Task: estimate the r2SCAN+rVV10 result for C26H30N8O6S2 (P-1, No. 2).
Answer: volume per atom 9 Å³ per atom